Calculated properties

| Compound | System | Functional | Remark | Transition-state energy relative to the adsorbed products [eV] |
|---|---|---|---|---|
| α-cristobalite SiO2(101) with 4.9 single silanols per nm² | reaction O-SiHCl2* + OH → O-SiCl2* + H2O (hydrogen abstraction by a radical; following O-H* + SiHCl3 → O-SiHCl2* + HCl; the grafted Si is bonded to one O of the surface), 1.63 nm² cell | rev-vdW-DF2//r2SCAN+rVV10 | not checked against measurements; a higher saddle may lie on the way; depends by tenths of an eV on whether the radical is hydrogen-bonded; depends on whether the radical takes a hydrogen bond; the saddle covers only a later part of the step; the saddle covers only part of the step | 1.14 |